First-principles data

CdCu2GeTeSSe2 (#8) | HSE06 | V/N: 24 Å^3/atom
Ir2RuVO8 (#71) | SCAN (remark: doubtful: it includes the strain energy of another functional's geometry) | ΔH_f: -1.5 eV atom⁻¹
Au3TeSe3Br (#160) | PBEsol (remark: doubtful: it relaxed to a cell whose proportions differ from the given one's by over 8%) | V/N: 26 Å^3/atom
Na2SiN2 (C2/m) | GAM | K_0: 36 GPa
Au2CuAl (Cmmm) | PBEsol (remark: doubtful: it relaxed to a cell whose proportions differ from the given one's by over 8%) | Drude plasma frequency for light polarized along c: 7.834 eV | ρ × λ (directional average): 8.931 10⁻¹⁶ Ω m² | basal-plane resistivity scaling figure of merit (ρ_0λ): 8.768 10⁻¹⁶ Ω m² | c-axis resistivity–mean free path product: 9.275 10⁻¹⁶ Ω m² | ν (Hill average): 0.407 | longitudinal wave speed c_L in a polycrystal: 3.852 km s⁻¹
Cd4ZnHgSe6 (P1) | PBEsol | ΔH_f: -0.5 eV atom⁻¹
MnTi3Hf2 (#166) | SCAN | electronic DOS in a window of about ±0.2 eV centered on the Fermi energy: 1.139 states/eV per atom
PtCu3 (#221) | r2SCAN | D_calc: 12.80 g cm⁻³ | mean nearest-neighbour distance: 2.605 Å | length of lattice vector a: 3.685 Å | mean Pt-site bond distance (CN = 12): 2.605 Å; vs experiment: a = 3.717 Å (cubic)
ZnMgTlBO3Br2 (#146) | r2SCAN | lowest zone-center optical phonon frequency (negative if imaginary): 26.41 cm⁻¹ | mean clamped-ion dielectric constant: 2.954 | directionally averaged long-wavelength refractive index: 1.719 | Δn (n_e − n_o): -0.039
In3Ir2 (#164) | optB88-vdW | theoretical band gap E_g: 0.0 eV
Ca3At2I4 (#2) | r2SCAN-L (remark: doubtful) | conduction-band effective mass: 0.83 mₑ
ordered TaAs0.5P1.5 (#1) | PBEsol | K_0: 168 GPa
AlLiI4 (#82) | r2SCAN | conduction-band effective mass: 0.91 mₑ
KHBr2 (#140) | LDA | conduction-band effective mass: 0.31 mₑ
CuAg (#51) | PBEsol | D_calc: 10.12 g cm⁻³ | mean nearest-neighbour distance: 2.633 Å | length of lattice vector a: 4.413 Å | lattice parameter b: 2.782 Å | lattice constant c: 4.582 Å | mean Cu-site bond distance (CN = 12): 2.706 Å; vs experiment: CuAg (amorphous): density 9.75 g/cm³ (metallic glass)
MgOF (#12) | r2SCAN | static ε_r: 8
Al2SrGe2O8 (#147) | PET-OMat-S (machine-learned potential) | V/N: 15 Å^3/atom
Co4RhFe (#38) | PBEsol | lowest zone-center optical phonon frequency (negative if imaginary): 130.5 cm⁻¹
4H-Ge (#194) | r2SCAN (remark: without LO-TO splitting) | top zone-centre optical mode: 297 cm⁻¹; vs experiment: Ge (diamond type, Fd-3m): highest zone-centre phonon 301 cm⁻¹ (Raman scattering)
W3NbTa (#107) | rMS-RPBEl | electronic DOS in a window of about ±0.2 eV centered on the Fermi energy: 0.495 states/eV per atom
SnPdBaSi2 (#107) | PBEsol | theoretical band gap E_g: 0.0 eV
A15 SnMo3 (#223) | WC | ΔH_f: 0.0 eV atom⁻¹
Sc2HfIn3 (P4/mmm) | r2SCAN | V/N: 22 Å^3/atom
Zn2RuLa3 (#123) | HSE06 (remark: without LO-TO splitting) | top zone-centre optical mode: 138 cm⁻¹